Computed values

[r²SCAN] CeIrSb (space group P63mc): formation energy = -0.9 eV/atom
[r²SCAN] LaCoBeSi2 (space group I-4m2): formation energy = -0.5 eV/atom